Crystal	Case	Method	Remark	Quadrupole coupling C_Q of ⁶⁷Zn [MHz]
amorphous InGaZnO4	Zn atom (bonded to 4 O; 3.79 Å from the defect) at an O vacancy holding one H (charge -1; as H on metal; the missing O was bonded to 1 In, 1 Ga and 1 Zn; nearest metals Ga at 1.4 Å, In at 1.7 Å, Zn at 2.2 Å, Zn at 3.3 Å and In at 3.5 Å)	LAK on r²SCAN geometries	such values missed their lab check; a learned potential made the glass; metals trap two of the electrons, and in HSE06 such forms are almost never as stable as charge +1	17.8